According to HSE06, NaBO2 [#167] has a calculated Eg of 6.07 eV.
As measured, SrGa2O4 (phase not stated) has an optical gap of 4.7 eV (optical absorption). At the HSE06 level, SrGa2O4 [#40] shows a calculated Eg of 4.53 eV.
At the HSE06 level, Zn5In2Te8 [#119] shows a calculated Eg of 1.48 eV.
According to HSE06, CdAu2SnSe3S [#8] has a calculated Eg of 0.91 eV.
According to r2SCAN+rVV10, CuCSO3F3 [#148] has a calculated Eg of 2.25 eV.
At the r2SCAN level, HfCo4Ge2 [P42/mnm] shows a calculated Eg of 0.00 eV.
At the r2SCAN level, TlAlSe2 [I4/mcm] shows a calculated Eg of 0.89 eV.
According to HSE06, CaSiF6 [R-3] has a calculated Eg of 10.16 eV.